First-principles data

Compound & Space group & Theory & Remark & Bulk-to-shear modulus ratio & Longitudinal elastic wave velocity (v$_l$) [km s⁻¹] & S-wave velocity V$_S$ [km s⁻¹] & Debye sound velocity v$_D$ [km s⁻¹] & Debye temperature T$_D$ [K] & κ$_{min}$ [W/m-K] \\
\hline
Ca$_3$Ge$_2$Ni$_6$ & Im$\bar{3}$m & r2SCAN meta-GGA & metallic, and in good metals electrons carry most of the heat & 1.76 & 5.32 & 3.03 & 3.36 & 399 & 1.0 \\
Sc4Au2In5 & P2/m & r2SCAN meta-GGA & metallic, and in good metals electrons carry most of the heat & 1.89 & 4.09 & 2.28 & 2.54 & 270 & 0.61 \\
Sr3ScBi3 & C2/m & r2SCAN+rVV10 & - & 2.42 & 2.90 & 1.50 & 1.68 & 148 & 0.29 \\
FeHf$_2$Pd$_9$ & P4/mmm & r2SCAN meta-GGA & metallic, and in good metals electrons carry most of the heat & 2.19 & 4.97 & 2.65 & 2.96 & 354 & 0.93 \\